DFT results

## monoclinic HfO2 in P21/c, Hg on Hf's site, charge -1, spin 1/2, about C1 symmetry, nucleus: Hf with 7 O at 2.01 to 2.32 Å, 4.65 Å from the atom with the most spin
PBEsol on HSE06 geometries results
atomic spin population (Voronoi partitioning): 0.004 electrons

## 4H-SiC in #186, titanium at the silicon position neighboring oxygen in an interstitial position, 4H polytype, charge -1, spin 1/2, on the quasi-cubic site of Si, about Cs symmetry, nucleus: C with 4 Si at 1.86 to 1.92 Å, 4.7 Å from the atom with the most spin
r2SCAN on HSE06 geometries results
remark: this charge is never the stable one; sensitive to the k-mesh
atomic spin population (Voronoi partitioning): 0.012 electrons

## cubic Y2O3 in Ia-3, Hf on Y's site next to Hf on Y's site, charge -1, spin 1/2, on the Y site with 6 O at a mean 2.28 Å and the Y site with 6 O at a mean 2.28 Å, about C1 symmetry, nucleus: Y with 6 O at 2.22 to 2.40 Å, 3.8 Å from the atom with the most spin
r2SCAN on HSE06 geometries results
atomic spin population (Voronoi partitioning): 0.143 electrons

## monoclinic ZrO2 in P21/c, N on O's site next to Nb on Zr's site, charge +1, spin 1/2, on the O site with 3 Zr at a mean 2.09 Å, about C1 symmetry, nucleus: Zr with 6 O at 2.06 to 2.25 Å and 1 N at 2.19 Å, 2.19 Å from the atom with the most spin
PBEsol on HSE06 geometries results
remark: this charge is never the stable one
atomic spin population (Voronoi partitioning): 0.003 electrons

## diamond cubic Si in #227, calcium in an interstitial position, charge 0, spin 1, about C3v symmetry, nucleus: Si with 4 Si at 2.35 to 2.36 Å, 5.99 Å from the atom with the most spin, mean of 3 alike
DD-PBE0 on HSE06 geometries results
remark: probably depends on the cell's size
atomic spin population (Voronoi partitioning): 0.008 electrons

## zincblende GaP in #216, gallium vacancy neighboring hydrogen in an interstitial position, charge -1, spin 1/2, about Cs symmetry, nucleus: Ga with 4 P at 2.35 to 2.38 Å, 2.35 Å from the atom with the most spin
r2SCAN on HSE06 geometries results
atomic spin population (Voronoi partitioning): 0.002 electrons

## HfZrO4 in Pc, F on O's site next to La on Hf's site, polar orthorhombic phase, Hf and Zr in alternate (001) planes, charge -1, spin 1/2, on the O site with 1 Hf and 2 Zr at a mean 2.11 Å, about C1 symmetry, nucleus: Zr with 6 O at 2.10 to 2.40 Å and 1 F at 2.16 Å, with the most spin
PBEsol on HSE06 geometries results
atomic spin population (Voronoi partitioning): 0.338 electrons

## beta-Si3N4 in P63/m, interstitial Rh, charge +2, spin 1/2, about Ci symmetry, nucleus: Si with 4 N at 1.72 to 1.80 Å, 3.45 Å from the atom with the most spin, mean of 2 alike
DD-PBE0 on HSE06 geometries results
atomic spin population (Voronoi partitioning): 0.000 electrons

## hexagonal La2O3, yttrium at the lanthanum position, charge -1, spin 1/2, about Cs symmetry, nucleus: La with 7 O at 2.37 to 2.90 Å, 3.73 Å from the atom with the most spin, mean of 2 alike
r2SCAN on HSE06 geometries results
remark: the defect's images may have set the spin's place
atomic spin population (Voronoi partitioning): 0.074 electrons

## diamond-cubic Ge, vanadium substitutional, at the measured lattice, charge -1, spin 1, about Td symmetry, nucleus: Ge with 4 Ge at 2.44 to 2.45 Å, 4.02 Å from the atom with the most spin, mean of 12 alike
DD-PBE0 on HSE06 geometries results
atomic spin population (Voronoi partitioning): 0.001 electrons

## wurtzite GaN, iron at the gallium position neighboring interstitial nitrogen, charge +2, spin 2, about C1 symmetry, nucleus: Ga with 4 N at 1.94 to 1.97 Å, 3.26 Å from the atom with the most spin
DFT-HSE06 results
remark: may be spin-contaminated
atomic spin population (Voronoi partitioning): 0.010 electrons
integrated s spin density inside the atomic PAW sphere: 0.002 electrons
p-projected spin magnetization within the atom's PAW sphere: 0.006 electrons
d-orbital spin population in the atom's PAW sphere: 0.003 electrons

## beta-Ga2O3, gold at the gallium position, charge -1, spin 1/2, on the Ga site with 6 O at a mean 2.00 Å, about C1 symmetry, nucleus: Au with 5 O at 2.09 to 2.42 Å, part of the defect and with the most spin
PBEsol on HSE06 geometries results
atomic spin population (Voronoi partitioning): 0.516 electrons

## low quartz (SiO2), aluminum at the silicon position neighboring hafnium at the silicon position, charge 0, spin 1/2, about C1 symmetry, nucleus: Si with 4 O at 1.60 to 1.62 Å, 4.75 Å from the atom with the most spin
DFT-HSE06 results
remark: HSE06, which gave the structure, may spread the hole too far
atomic spin population (Voronoi partitioning): 0.000 electrons

## ZrSiO4 in #141, fluorine at the oxygen position, charge 0, spin 1/2, about Cs symmetry, nucleus: Si with 4 O at 1.63 to 1.64 Å, 3.65 Å from the atom with the most spin
DD-PBE0 on HSE06 geometries results
remark: this charge is never the stable one
atomic spin population (Voronoi partitioning): 0.002 electrons

## diamond (C), silicon–vacancy pair, charge +1, spin 1/2, about C2h symmetry, nucleus: Si with 6 C at 1.98 to 2.00 Å, part of the defect, 1.98 Å from the atom with the most spin
PBEsol on HSE06 geometries results
atomic spin population (Voronoi partitioning): 0.031 electrons

## tetragonal rutile SnO2, indium at the tin position, charge +1, spin 1, about C2v symmetry, nucleus: Sn with 6 O at 2.01 to 2.18 Å, 2.18 Å from the atom with the most spin, mean of 2 alike
DD-PBE0 on HSE06 geometries results
atomic spin population (Voronoi partitioning): -0.006 electrons